Simulation summary

We ran ωB97X-D3(BJ) on gaseous BeI2⁺ (doublet, cation of: beryllium diiodide) and found that its minimum Be–I distance between central atom and ligand is 2.095 Å, its center-to-ligand d_max(Be–I) is 2.284 Å and its θ_I-Be-I is 180 °.